When GaInO₃ II is calculated with hybrid DFT (HSE06), the computed smallest direct gap is 3.519 eV. Experiment gives GaInO3 (β-Ga2O3 type, C2/m) a band gap of 3.3 eV (approximate).
We ran DFT (r2SCAN) on InNi₂Ti in Fm3̄m and found that its density of states within about 0.2 eV of the Fermi level is 0.829 states/eV per atom, its mean Fermi velocity is 3.111 10⁵ m/s, its Drude plasma energy (mean over directions) is 3.898 eV and its resistivity times mean free path, ρλ (mean over directions) is 10.47 10⁻¹⁶ Ω m².